* Er5Si3 on top of Si(111), with interfacial In: DFT-r2SCAN specific interfacial energy 0.49 J m-2
* V2C on top of β-Ga2O3(-201): DFT-r2SCAN specific interfacial energy 0.41 J m-2
* WSi2 on top of O-terminated diamond(110): DFT-r2SCAN specific interfacial energy 0.01 J m-2
* HfMo2 on top of AlGaSb2(001): DFT-r2SCAN specific interfacial energy 0.78 J m-2
* Sm on top of InAlP2(110): DFT-r2SCAN specific interfacial energy -2.54 J m-2
* ScNi2Ga on top of CdTe(110): DFT-r2SCAN specific interfacial energy 0.16 J m-2
* ZrNi on AlGaN2(000-1): DFT-r2SCAN specific interfacial energy -0.33 J m-2
* TiSi2 on top of SiGe(001): DFT-r2SCAN specific interfacial energy 1.57 J m-2